Calculated properties

Ti2ZrHfO8 (space group Pm), (001)-plane biaxial strain: +0.8%; PBE; energy relative to the unstrained structure 0.621 meV/atom; mean in-plane stress σ∥ (positive = tensile) 0.739 GPa
Bi2Mg2Ca (space group P-3m1), [1-100] axis strained uniaxially by -1%; PET-OMat-S (machine-learned potential); energy relative to the unstrained structure 0.517 meV/atom; axial stress under uniaxial loading (tensile positive) -0.528 GPa